When silicon on the aluminum site (Si_Al) in MgAl₂ [I4₁/amd, No. 141] (doped at 1 in 16, biaxially strained by +1.5% in the (001) plane) is calculated with DFT (PBEsol), the density of states within about 0.4 eV of the Fermi level is 0.400 states/eV per atom.

We ran DFT (PBE) on Bi₃Sb [Fm3̄m, No. 225] (remark: doubtful) and found that its density of states within about 0.4 eV of the Fermi level is 0.602 states/eV per atom.

When a neutral Te interstitial in Pt2S2SeTe [Pm] (24-atom cell) is calculated with optB88-vdW (remark: doubtful: the k-mesh, or the interpolation on it, may be too coarse), the density of states within about 0.4 eV of the Fermi level is 0.312 states/eV per atom.

We ran DFT (r2SCAN) on arsenic on the phosphorus site (As_P) in Pd₈PI [P4̄, No. 81] (on 1 of 4 sublattice sites) and found that its density of states within about 0.4 eV of the Fermi level is 0.486 states/eV per atom.

We ran DFT (PBE) on a neutral Al-on-Ir antisite in B2 IrAl [Pm-3m] (32-atom cell) (remark: doubtful) and found that its density of states within about 0.4 eV of the Fermi level is 0.255 states/eV per atom.

When a neutral carbon interstitial (Cᵢ) in Zr₂CN [P4/mmm, No. 123] (32-atom supercell) is calculated with DFT (PBE), the density of states within about 0.4 eV of the Fermi level is 0.256 states/eV per atom.

We ran DFT (PBE) on a neutral vacancy on the aluminum sublattice (V_Al) in MgCu2-type ScAl₂ (24-atom supercell) and found that its density of states within about 0.4 eV of the Fermi level is 0.699 states/eV per atom.

When TaW₃Ge₄Si₄ [Cm, No. 8] is calculated with DFT (LDA), the density of states within about 0.4 eV of the Fermi level is 0.247 states/eV per atom.

We ran DFT (LDA) on SnSi3CGe3 [Pm] and found that its density of states within about 0.4 eV of the Fermi level is 0.158 states/eV per atom, its shear modulus (Hill average) is 48.02 GPa, its Young's modulus (Hill average) is 121.6 GPa, its Poisson's ratio (Hill average) is 0.266 and its Vickers hardness (empirical estimate) is 7.252 GPa.

When neutral oxygen in an interstitial position (Oᵢ) in ordered W₀.₅Mo₀.₅Si₂ [P2₁/m, No. 11] (24-atom supercell) is calculated with DFT (PBE), the density of states within about 0.4 eV of the Fermi level is 0.174 states/eV per atom.

We ran DFT (PBEsol) on YMn₆Sn₃SiGe₂ [P6̄m2, No. 187] and found that its density of states within about 0.4 eV of the Fermi level is 0.562 states/eV per atom, its spin polarisation near the Fermi level is -3.43 % and its largest spin moment on one atom is 2.090 μB.

When neutral iron on the cobalt site (Fe_Co) (6-fold site) in Fe₃Co₃O₈ [R3̄m, No. 166] (28-atom supercell) is calculated with PW91, the density of states within about 0.4 eV of the Fermi level is 0.699 states/eV per atom, the spin polarisation near the Fermi level is -92.72 %, the net spin moment of the cell is 19 μB and the largest spin moment on one atom is 2.296 μB.